Computed values

When L12 NbCo3 in Pm-3m, No. 221 is calculated with DFT (PBEsol), the elastic constant C44 is 181.5 GPa, the Poisson's ratio (Hill average) is 0.263, the longitudinal speed of sound in a polycrystal is 6.878 km/s, the transverse speed of sound in a polycrystal is 3.903 km/s and the elastic Debye temperature is 572.3 K. We ran PET-OMat-S (machine-learned potential) on MgHfOs2C4 in P4mm, No. 99 and found that its elastic constant C44 is 30.53 GPa. When NaHgP in P6_3mc, No. 186 is calculated with DFT (r2SCAN), the elastic constant C44 is 4.76 GPa and the Poisson's ratio (Hill average) is 0.312. We ran DFT (PBEsol) on NaCl-type cadmium(II) telluride and found that its elastic constant C44 is 15.53 GPa, its Poisson's ratio (Hill average) is 0.333, its longitudinal speed of sound in a polycrystal is 3.391 km/s, its transverse speed of sound in a polycrystal is 1.696 km/s and its elastic Debye temperature is 188.9 K. Experiment gives CdTe (F-43m) a longitudinal speed of sound of 3.08 km/s. Experiment gives CdTe (sphalerite, F-43m) a Debye temperature of 164 K (0 K). Experiment gives CdTe (zincblende, F-43m) a Poisson's ratio of 0.41 and a transverse speed of sound of 1.7 km/s (300 K). When akimotoite (magnesium metasilicate) is calculated with MACE-MPA-0 (machine-learned potential), the elastic constant C44 is 93.55 GPa. Experimentally, it has a C44 of 106 GPa (ilmenite, single crystal). When rhombohedral aluminum trifluoride is calculated with PET-OMat-S+D3(BJ) (machine-learned potential), the elastic constant C44 is 78.61 GPa. When InBNP in P3m1, No. 156 is calculated with PBE+D3 (remark: doubtful), the elastic constant C44 is 51.47 GPa, the Poisson's ratio (Hill average) is 0.255, the longitudinal speed of sound in a polycrystal is 6.749 km/s, the transverse speed of sound in a polycrystal is 3.870 km/s and the elastic Debye temperature is 531.6 K. When epsilon-ZrH2 in I4/mmm is calculated with SevenNet-l3i5 (machine-learned potential), the elastic constant C44 is 23.27 GPa, the Poisson's ratio (Hill average) is 0.439, the longitudinal speed of sound in a polycrystal is 5.430 km/s, the transverse speed of sound in a polycrystal is 1.789 km/s and the elastic Debye temperature is 288.2 K.